Computed values

1. ordered GaTe$_{0.5}$Se$_{0.25}$S$_{0.25}$ (Pm, No. 6), free-standing 2D crystal, 1L: PET-OMAD-S+D3(BJ) (machine-learned potential) formation energy -0.32 eV/atom
2. RbTl$_3$Ga$_4$Se$_4$Te$_4$ (C222, No. 21): DFT-LDA (remark: doubtful: it includes the strain energy of another functional's geometry) formation energy -0.50 eV/atom
3. MgCdZnS$_3$ (Cmc2$_1$, No. 36): SevenNet-l3i5 (machine-learned potential) formation energy -0.94 eV/atom
4. dimanganese antimonide (P4/nmm, No. 129): MACE-MPA-0 (machine-learned potential) (remark: not the ground state) formation energy 0.04 eV/atom [experiment: formation enthalpy = -7.8 kcal/mol (298 K)]
5. SrLiSn (P63/mmc): DFT (PBEsol) formation energy -0.58 eV/atom
6. Ti$_3$Co$_2$PtGeSi$_2$ (Amm2, No. 38): DFT (PBE) formation energy -0.74 eV/atom
7. t-zirconium(IV) oxide: DFT (r2SCAN) (remark: doubtful: it includes the strain energy of another functional's geometry) formation energy -3.77 eV/atom [experiment: ZrO2 (monoclinic, P21/c): formation enthalpy = -258.1 kcal/mol, or -3.731 eV/atom]
8. ordered Sc$_{0.8}$Ga$_{0.2}$N (C2/m, No. 12): DFT (PBEsol) formation energy -1.68 eV/atom
9. Na$_3$Ag$_2$Cl$_5$ (Immm, No. 71): PET-OMat-S (machine-learned potential) formation energy -1.40 eV/atom
10. MnGaAlSe$_4$ (R3m, No. 160), free-standing 2D crystal, 1L: PBE+D3(BJ) formation energy -0.48 eV/atom
11. MnBiSe$_2$I (C2/m, No. 12): DFT (PBEsol) formation energy -0.42 eV/atom
12. YAl3N4 (Cmmm): DFT (PBE) formation energy -1.11 eV/atom
13. AgCuNiSn (F-43m): DFT (PBE) (remark: doubtful: it includes the strain energy of another functional's geometry) formation energy 0.02 eV/atom
14. boron monoarsenide (P$\bar{6}$m2, No. 187), free-standing 2D crystal, 1L: MACE-MPA-0 (machine-learned potential) (remark: doubtful: it includes the strain energy of another functional's geometry) formation energy 0.43 eV/atom
15. ordered In$_{0.5}$Ga$_{0.5}$P (Amm2, No. 38): DFT (r2SCAN) formation energy -0.43 eV/atom
16. L12 LaPb$_3$: r2SCAN+SOC (remark: doubtful: it includes the strain energy of another functional's geometry) formation energy -0.59 eV/atom [experiment: formation enthalpy = -206 kJ/mol (AuCu3 type, 298 K, calorimetry)]
17. Ti$_2$Co$_3$Ga (P6$_3$/mmc, No. 194): DFT (PBEsol) (remark: doubtful: it includes the strain energy of another functional's geometry) formation energy -0.41 eV/atom
18. WC-type tungsten mononitride: optB86b-vdW (remark: doubtful: it includes the strain energy of another functional's geometry) formation energy -0.30 eV/atom [experiment: formation enthalpy = -24.5 kJ/mol (δ, WC-type, 298 K)]
19. ordered W$_{0.5}$Mo$_{0.5}$Se$_2$ (Pmma, No. 51), free-standing 2D crystal, 1L: optB88-vdW (remark: doubtful: it includes the strain energy of another functional's geometry) formation energy -0.47 eV/atom
20. CoIrNi$_2$Si$_8$ (C2/m, No. 12): DFT-LDA formation energy -0.54 eV/atom
21. CsW$_2$O$_6$ (Fd$\bar{3}$m, No. 227): DFT-LDA formation energy -2.52 eV/atom
22. ScGa$_2$PO$_7$ (Cm, No. 8): DFT-LDA formation energy -2.76 eV/atom
23. cobalt digermanide (P$\bar{3}$m1, No. 164): MACE-MPA-0 (machine-learned potential) formation energy 0.06 eV/atom
24. ordered Ba$_{0.5}$Sr$_{0.5}$ZrO$_3$ (Fm$\bar{3}$m, No. 225): DFT (PBE) formation energy -3.28 eV/atom